| formula | system | theory | remark | ΔE, separated reactants → adsorbed products [eV] |
|---|---|---|---|---|
| bare Ru(0001) surface | reaction HfCp(NMe2)3 → C11H22HfN3* + H* (by C-H scission; HfCp(NMe2)3 = (cyclopentadienyl)tris(dimethylamido)hafnium) at a full inhibitor layer of hexafluoroacetylacetone (enol) (bound by Hhfac → C5HO2F6* + ½ H2; 2.5 per nm²), less one molecule per cell,, 1.57 nm² cell | r2SCAN+rVV10 | not checked against measurements; a product has no bond to the surface, and might desorb | -1.98 |